Simulation summary

compound, symmetry, case, theory, remark, result
PaCaLiF8, "I-4, #82", -, r²SCAN, -, energy separation between the two highest valence bands 0.13 eV
Sn2CaBa3O6, "P-3m1, #164", 119Sn Mössbauer parameters, r²SCAN, -, Sn Mössbauer isomer shift with respect to CaSnO3 or SnO2 1.79 mm/s; Mössbauer quadrupole splitting of tin 2.12 mm/s; V_zz at the Sn nucleus -25.6 ×10²¹ V/m²; (V_xx − V_yy)/V_zz at the Sn site 0.00
Mg8Pt2Ge, Immm, -, r²SCAN, -, "optical dielectric constant (real part, 633 nm) -4.4; imaginary part of the dielectric constant at a wavelength of 633 nm 16"
HgNdRbTe3, "Cmcm, #63", -, r²SCAN+rVV10, 4f levels left out, calculated band-gap energy 1.21 eV